First-principles data

compound & system & functional & remark & stiffness tensor element c$_{44}$ [GPa] & stiffness tensor element c$_{55}$ [GPa] & stiffness tensor element c$_{66}$ [GPa] \\
\hline
polar Pca2₁ HfO$_2$ containing Sr on 6.25% of cation sites together with compensating O-site vacancies on 3.12% of O sites & Hf$_{30}$Sr$_2$O$_{62}$ SQS (one configuration), (111) film, in-plane strain -2% biaxial, single domain, long axis labelled 1, polarization axis labelled 3 with its sense taken from the fluorite parent & r2SCAN & not checked against measurements & 88 & 78 & 105 \\
polar orthorhombic (Pca21) ZrO2 with Si on 3.12% of the cation sites and uncompensated vacancies on 1.56% of the O sites & stress-free, one quasi-random Zr31SiO63 cell, single domain, axis 1 the long one and 3 along the polarization as counted from fluorite & PBEsol & not checked against measurements & 78 & 76 & 110 \\
polar Pca2₁ HfO$_2$ containing Sc on 6.25% of cation sites together with compensating O-site vacancies on 1.56% of O sites & Hf$_{30}$Sc$_2$O$_{63}$ SQS (one configuration), (001) film, in-plane strain +1% biaxial, single domain, long axis labelled 1, polarization axis labelled 3 with its sense taken from the fluorite parent & LDA & not checked against measurements & 88 & 88 & 123 \\
polar o-phase (Pca21) HfO$_2$ containing uncompensated O vacancies at a site concentration of 3.12% & (111) film, biaxial misfit strain 0%, Hf$_{32}$O$_{62}$ computational cell, one domain, axis 1 longest, P defined relative to fluorite and pointing along axis 3 & PBEsol & not checked against measurements & 90 & 93 & 133 \\